Q: What does r²SCAN give for Sr4Mn3Ge3O15(0001) surface (space group P63/m, No. 176) (outermost layer Mn3O6, subsurface Sr4Ge3O9)?
A: The vacuum work function is 5.37 eV.

Q: What does r²SCAN give for perovskite SrCoO3(210) surface (outermost layer O (out of SrO), subsurface CoO (out of CoO2) and SrO)?
A: The vacuum work function is 5.97 eV.

Task: estimate the r²SCAN result for bcc Cs(211) surface (outermost layer Cs, subsurface Cs).
Answer: vacuum work function 1.92 eV
In the lab, Cs (Im-3m) shows a work function of 1.9 eV (approximate value).

Q: What does r²SCAN give for the (001) surface of gamma-Ti3O5 (space group C2/c) (ending in half a plane of Ti over O, O, Ti and O)?
A: The vacuum work function is 3.83 eV.

Task: estimate the r²SCAN result for YScSb(101) surface (space group P4/nmm, No. 129) (outermost layer Sb, subsurface Sc).
Answer: vacuum work function 4.09 eV

Q: What does r²SCAN give for YbZn2As2(10-10) surface (space group P-3m1, No. 164) (outermost layer Yb, subsurface ZnAs)?
A: The vacuum work function is 3.00 eV.

Task: estimate the r²SCAN result for Au2ZrAl(100) surface (space group Fm-3m, No. 225) (outermost layer 2 Au, subsurface ZrAl).
Answer: vacuum work function 4.83 eV

Task: estimate the r²SCAN result for the (10-10) surface of Y2Ni12P7 (space group P-6) (ending in NiP over Ni).
Answer: vacuum work function 4.92 eV